Calculated properties

Calculations on MnIrTe (F-43m, cubic) with optB88-vdW yield a total magnetic moment per atom of 1.33 Bohr magnetons per atom.

Calculations on Mn4Pt4BiSb3 (P-43m, cubic) with r2SCAN meta-GGA yield a total magnetic moment per atom of 1.39 Bohr magnetons per atom.

With HSE06 hybrid DFT, we obtain for MnTl12 (Im-3, cubic) a total magnetic moment per atom of 0.35 Bohr magnetons per atom.

With HSE06 hybrid DFT, we obtain for La3MoO6 (R-3, rhombohedral) (remark: not the ground state) a total magnetic moment per atom of 0.30 Bohr magnetons per atom.